NaFeS2 in I-42d was studied in DFT-r2SCAN, where its largest atomic magnetic moment equals 3.42 Bohr magnetons, its Js equals 0.00 T and its magnetic energy difference ΔE = E_other − EFM (lowest-energy other order) equals -503 meV per magnetic atom. Within Boltzmann equation in PET-MAD, on a structure that the potential relaxed and DFT didn't, Mg3Co7Pt3Au13O26 in #146 (temperature: 300, grain: 50) is found to have a Tr(κL)/3 at 300 K (BTE, ML interatomic potential) of 14.11 W/m-K, a lattice thermal conductivity along the most conductive direction at 300 K from the Boltzmann transport equation with a machine-learned potential of 17.95 W/m-K, a min. principal κL (300 K, BTE, MLIP) of 12.19 W/m-K, an anisotropy factor κ_lat(max)/κ_lat(min) at T = 300 K from the BTE with MLIP force constants of 1.47, a MLIP-BTE average κ_lat at 300 K with no isotope scattering of 14.17 W/m-K and a mode-averaged relative phonon linewidth ⟨Γ/ω⟩ (MLFF + BTE, 300 K) of 0.60 %.